trigonal CoNi₉Pt₂ (space group #164)
functional: r2SCAN+rVV10
formation energy from the elements: -0.06 eV atom⁻¹

monoclinic NbO₅Ta (space group #11)
functional: SCAN
remark: doubtful: it includes the strain energy of another functional's geometry
formation energy from the elements: -2.92 eV atom⁻¹

monoclinic Al₃Ga₂PSb₄ (space group #8)
functional: MACE-MPA-0 (machine-learned potential)
formation energy from the elements: -0.21 eV atom⁻¹

orthorhombic CeSe₃Yb (space group #63)
functional: DFT-HSE06
remark: doubtful: it includes the strain energy of another functional's geometry
formation energy from the elements: -1.88 eV atom⁻¹

orthorhombic Cu₂GeHgS₂Te₂ (space group #42)
functional: DFT-PBEsol
formation energy from the elements: -0.17 eV atom⁻¹

monoclinic Bi₂In₄Li₂S₃Se (space group #5)
functional: PET-OMAD-S (machine-learned potential)
formation energy from the elements: -0.51 eV atom⁻¹

monoclinic BiBrCaSe₂ (space group #12)
functional: r2SCAN+D3(BJ)
remark: doubtful: it includes the strain energy of another functional's geometry
formation energy from the elements: -1.41 eV atom⁻¹

Zr5SSe9 (space group Cm)
functional: DFT (LDA)
remark: doubtful: it includes the strain energy of another functional's geometry
formation energy from the elements: -1.44 eV atom⁻¹